According to v2-sregTM, a neutral Ga vacancy (4-fold site) in Sc4Ga5Al (space group P4/m) (30-atom cell) has a near-Fermi-level density of states (DOS, window half-width ≈ 0.4 eV) of 0.508 states/eV per atom.
At the DFT-HSE06 level, monoclinic Hf15B3C2N10 (space group Cm) (two widely spaced dopants) shows a near-Fermi-level density of states (DOS, window half-width ≈ 0.4 eV) of 0.181 states/eV per atom.
At the DFT-r2SCAN level, the neutral Rh vacancy (site 1 of 4) in tetragonal Rh9TaSc2 (space group P4/mmm) (48 atoms per supercell) shows a near-Fermi-level density of states (DOS, window half-width ≈ 0.4 eV) of 0.854 states/eV per atom.
At the DFT-r2SCAN level, BaGaSnSb3 (space group P21/m) shows a near-Fermi-level density of states (DOS, window half-width ≈ 0.4 eV) of 0.187 states/eV per atom.
According to rev-vdW-DF2, Ca2Pt2Sn (space group C2/m) has a near-Fermi-level density of states (DOS, window half-width ≈ 0.4 eV) of 0.469 states/eV per atom.
At the DFT-PBEsol level, orthorhombic Ga2CuAu4 (space group Pbam) shows a near-Fermi-level density of states (DOS, window half-width ≈ 0.4 eV) of 0.308 states/eV per atom.
At the DFT-PBEsol level, tetragonal NiSr2O4 (space group I4/mmm) shows a near-Fermi-level density of states (DOS, window half-width ≈ 0.4 eV) of 0.931 states/eV per atom, a spin polarisation near the Fermi level of -28.06 % and a maximum local spin moment of 0.330 μB.
According to DFT-PBEsol, Au substituting for Ag (site 1 of 3) in Ag5In3 (space group Cmmm) (1 in 20) has a near-Fermi-level density of states (DOS, window half-width ≈ 0.4 eV) of 0.310 states/eV per atom.
According to DFT-PBEsol, Sc7TaPt2Pd4Zn2 (space group Cm) (close pair) has a near-Fermi-level density of states (DOS, window half-width ≈ 0.4 eV) of 0.784 states/eV per atom.
According to DFT-HSE06, a Ni substitutional on Cu (next to 8 Al and 3 Co) in trigonal Al6Cu2CoIr (space group P3m1) (with 12.5% nickel) has a near-Fermi-level density of states (DOS, window half-width ≈ 0.4 eV) of 0.213 states/eV per atom.
At the DFT-HSE06 level, tetragonal Pt9RuMg2 (space group P4/mmm) shows a near-Fermi-level density of states (DOS, window half-width ≈ 0.4 eV) of 0.613 states/eV per atom.
At the DFT-HSE06 level, orthorhombic GaAl7Ca2 (space group C222) shows a near-Fermi-level density of states (DOS, window half-width ≈ 0.4 eV) of 0.257 states/eV per atom.
According to DFT-PBEsol, a neutral In-on-Sn antisite (next to 3 Ag, 3 In and 6 Sn) in Ag3In7Sn2 (space group P3m1) (36-atom cell) has a near-Fermi-level density of states (DOS, window half-width ≈ 0.4 eV) of 0.399 states/eV per atom.
According to DFT-HSE06, cubic InNi4Tm (space group F-43m) has a near-Fermi-level density of states (DOS, window half-width ≈ 0.4 eV) of 0.782 states/eV per atom, a spin polarisation near the Fermi level of -52.32 % and a maximum local spin moment of 1.206 μB.
According to DFT-PBEsol, neutral antisite Zr on the Ni sublattice (site 2 of 4) in trigonal Zn3Ni8Zr (space group P3m1) (36 atoms per supercell) has a near-Fermi-level density of states (DOS, window half-width ≈ 0.4 eV) of 0.870 states/eV per atom.
According to GAM, a Li substitutional on Cu in cubic CuIrMo6 (space group Pm-3) (1 out of 4) has a near-Fermi-level density of states (DOS, window half-width ≈ 0.4 eV) of 1.034 states/eV per atom.
At the DFT-PBEsol level, a S substitutional on N (site 7 of 8) in trigonal Cr3Mo5N8 (space group P3m1) (with 4.17% sulfur) shows a near-Fermi-level density of states (DOS, window half-width ≈ 0.4 eV) of 0.555 states/eV per atom.
At the SCAN+rVV10 level, tetragonal In4Ti2Ca (space group I4/mmm) shows a near-Fermi-level density of states (DOS, window half-width ≈ 0.4 eV) of 0.764 states/eV per atom.
At the vdW-DF3-opt1 level, Bi substituting for Ir in IrGe4 (space group P3121) (1 in 6) shows a near-Fermi-level density of states (DOS, window half-width ≈ 0.4 eV) of 0.309 states/eV per atom.
At the DFT (LDA) level, the neutral Nb vacancy (next to 3 Nb and 5 Ru) in trigonal RuNb2 (space group P-3m1) (54 atoms per supercell) shows a near-Fermi-level density of states (DOS, window half-width ≈ 0.4 eV) of 0.662 states/eV per atom.
According to SOGGA, an In substitutional on Ga (site 1 of 3) in tetragonal Ga4ZnAu3La2 (space group P-4m2) (1 out of 16) has a near-Fermi-level density of states (DOS, window half-width ≈ 0.4 eV) of 0.472 states/eV per atom.
According to WC, a Si substitutional on Al in kappa-AlCo3C (space group Pm-3m) (with 25% silicon) has a near-Fermi-level density of states (DOS, window half-width ≈ 0.4 eV) of 0.695 states/eV per atom.
According to DFT-PBEsol, a neutral Ni vacancy in WPt6Ni (space group P4/mmm) (32-atom cell) has a near-Fermi-level density of states (DOS, window half-width ≈ 0.4 eV) of 1.000 states/eV per atom, a spin polarisation near the Fermi level of -11.43 % and a maximum local spin moment of 0.694 μB.
According to mTASK, neutral antisite Pt on the S sublattice (next to 3 Nb) in monoclinic Nb2PtS4Se2 (space group C2/m) (27 atoms per supercell) has a near-Fermi-level density of states (DOS, window half-width ≈ 0.4 eV) of 0.119 states/eV per atom.